Within r²SCAN, Al3RhO6 in R-3 is found to have a crystallographic density D_x of 5.14 g cm⁻³, a formation energy with respect to competing phases of 48 meV/atom and a cohesive energy of 5.98 eV atom⁻¹.
Within r²SCAN, cubic perovskite TlNiF3 in Pm-3m is found to have a crystallographic density D_x of 7.84 g cm⁻³, a formation energy with respect to competing phases of -7 meV/atom and a cohesive energy of 4.02 eV atom⁻¹.
Li2IrSb in F-43m was studied in r²SCAN, where its crystallographic density D_x equals 9.06 g cm⁻³, its formation energy with respect to competing phases equals 70 meV/atom, its cohesive energy equals 3.69 eV atom⁻¹ and its total DOS at the Fermi energy equals 0.43 per eV per atom.
TlAgCd2Te3 in R3m was studied in r2SCAN+rVV10, where its crystallographic density D_x equals 6.75 g cm⁻³, its formation energy with respect to competing phases equals 71 meV/atom and its cohesive energy equals 2.57 eV atom⁻¹.
Ba3PdBr4 in I4/mcm was studied in r2SCAN+rVV10, where its crystallographic density D_x equals 5.42 g cm⁻³, its formation energy with respect to competing phases equals 105 meV/atom and its cohesive energy equals 4.09 eV atom⁻¹.
Within r²SCAN, AmNiBN in P4/nmm is found to have a crystallographic density D_x of 11.31 g cm⁻³, a formation energy with respect to competing phases of -43 meV/atom, a cohesive energy of 5.43 eV atom⁻¹ and a total DOS at the Fermi energy of 0.54 per eV per atom.
Mn3NiPd2 in P4/mmm was studied in GGA-PBE, where its crystallographic density D_x equals 8.81 g cm⁻³, its formation energy with respect to competing phases equals 27 meV/atom, its cohesive energy equals 4.20 eV atom⁻¹ and its total DOS at the Fermi energy equals 0.18 per eV per atom.
Ba6Nb2O11 in P1 was studied in GGA-PBE, where its crystallographic density D_x equals 5.61 g cm⁻³, its formation energy with respect to competing phases equals 39 meV/atom and its cohesive energy equals 5.91 eV atom⁻¹. Experiment gives Ba6Nb2O11 (phase not stated) a density of 5.98 g/cm³ (given as specific gravity).
K4Mn3F12 in I4/mmm was studied in r2SCAN+U, where its crystallographic density D_x equals 3.24 g cm⁻³ and its formation energy with respect to competing phases equals 30 meV/atom.
Ta3NbS2 in P4mm was studied in r2SCAN+rVV10, where its crystallographic density D_x equals 11.46 g cm⁻³, its formation energy with respect to competing phases equals 25 meV/atom, its cohesive energy equals 7.07 eV atom⁻¹ and its total DOS at the Fermi energy equals 0.60 per eV per atom.
MoNiP in Pnma was studied in r²SCAN, where its crystallographic density D_x equals 8.46 g cm⁻³, its formation energy with respect to competing phases equals 33 meV/atom, its cohesive energy equals 5.10 eV atom⁻¹ and its total DOS at the Fermi energy equals 0.70 per eV per atom. Experimentally, MoNiP (ordered Fe2P (C22) type, P-62m) has a density of 8.26 g/cm³ (measured density).
YAuIn in P-62m was studied in GGA-PBE, where its crystallographic density D_x equals 9.55 g cm⁻³, its formation energy with respect to competing phases equals -54 meV/atom, its cohesive energy equals 3.96 eV atom⁻¹ and its total DOS at the Fermi energy equals 0.38 per eV per atom.
Within r2SCAN+U, SmCrTeO6 in P-31c is found to have a crystallographic density D_x of 6.17 g cm⁻³ and a formation energy with respect to competing phases of -16 meV/atom.
LiNi2Si in Fm-3m was studied in GGA-PBE, where its crystallographic density D_x equals 5.94 g cm⁻³, its formation energy with respect to competing phases equals -93 meV/atom, its cohesive energy equals 4.43 eV atom⁻¹ and its total DOS at the Fermi energy equals 0.57 per eV per atom.
BaC2O4·H2O in C2/m was studied in r2SCAN+rVV10, where its crystallographic density D_x equals 3.54 g cm⁻³, its formation energy with respect to competing phases equals 40 meV/atom and its cohesive energy equals 5.39 eV atom⁻¹.
CePd2BiSb in P4/nmm was studied in r²SCAN, where its crystallographic density D_x equals 9.56 g cm⁻³, its formation energy with respect to competing phases equals 46 meV/atom and its cohesive energy equals 4.19 eV atom⁻¹.